First-principles data

NaScSSe (space group R3m)
functional: PBEsol
average volume per atom: 21 Å³ per atom

RaSrSTe (space group Cm)
functional: HSE06
mass density: 5.330 g/cm^3
average nearest-neighbor distance: 3.228 angstrom
lattice parameter a: 16.27 angstrom
cell length b: 9.380 angstrom
c-axis length: 9.447 angstrom
lattice parameter β (conventional cell): 125.1 deg

Ba3Bi2 (space group R-3c)
functional: MACE-MPA-0 (machine-learned potential)
Hill-averaged shear modulus G_H: 6.63 GPa
VRH Young's modulus: 17.59 GPa
elastic constant C11: 27.45 GPa
elastic constant C12: 16.00 GPa
elastic constant C13: 11.97 GPa
elastic constant C33: 20.25 GPa

Fe2CoMn3Ni2 (space group R3m)
functional: PBEsol+DMFT
long-time d-shell moment in the paramagnet (maximum over sites): 0.950 μ_B
max. d-shell μ_inst: 2.185 μ_B
quasiparticle mass enhancement 1/Z: 1.885

SrSnZr2O6 (space group R3), under 4 GPa
functional: M06-2X
calculated smallest direct gap: 6.585 eV

WMoS3Se, 2D slab
functional: GFN1-xTB (tight binding)
remark: doubtful
hole effective mass m_h* harmonically averaged over directions: 1.332 m0

TiW (space group P4_2/mmc)
functional: r²SCAN
N(E) within ~0.4 eV of E_F: 1.247 states/eV per atom
E − E(Fd-3m ordering): 7.683 meV per atom

SrPbSn2O6 (space group I-42m)
functional: r²SCAN
calculated band gap: 2.2 eV

C14N2H6SeS (space group P1), under 3 GPa
functional: r2SCAN+D3(BJ)
lattice parameter a: 3.555 angstrom
cell length b: 5.591 angstrom
c-axis length: 11.91 angstrom
mass density: 2.223 g/cm^3
average nearest-neighbor distance: 1.251 angstrom
distance from selenium to the closest atom in its first coordination shell: 1.858 angstrom

Ti2NbCu3 (space group Amm2)
functional: PBEsol
mass density: 7.397 g/cm^3
average nearest-neighbor distance: 2.609 angstrom
lattice parameter a: 4.438 angstrom
cell length b: 2.705 angstrom
c-axis length: 14.19 angstrom
average Cu-site bond length (12 nearest neighbors): 2.686 angstrom

Ca5Ag4Al (space group P4/mmm)
functional: LDA
remark: doubtful
N(E) within ~0.2 eV of E_F: 0.709 states/eV per atom

Ba2Li4Sn2SeS5Te2 (space group Cm)
functional: PET-OMat-S+D3(BJ) (machine-learned potential)
average volume per atom: 26 Å³ per atom

Xe (space group Fm-3m), at 4.5 GPa
functional: HSE06+D3
CBM effective mass: 0.44 m0

Lu2InSi2 (space group Immm)
functional: AM05
calculated band gap: 0.0 eV

Fr4K2ICl5 (space group P-3m1), under 4 GPa
functional: r²SCAN
hole effective mass m_h* harmonically averaged over directions: 1.281 m0

ScMn2P2 (space group I4/mmm)
functional: PBEsol
formation energy: -1.0 eV atom⁻¹